Simulation summary

* ZnCd₄Se₅ (I4̄, #82), -1.2% biaxial strain parallel to (001): PBEsol effective mass of electrons 0.06 m_e